Simulation summary

[r2SCAN meta-GGA] NaRb2TlI6 (R-3) (remark: doubtful): mean high-frequency relative permittivity = 4.706, orientationally averaged refractive index in the long-wavelength limit = 2.169
[GAM] CoCuAl2 (Imm2) (remark: doubtful: it relaxed to a cell whose proportions differ from the given one's by over 8%): volume = 12.5 Å^3/atom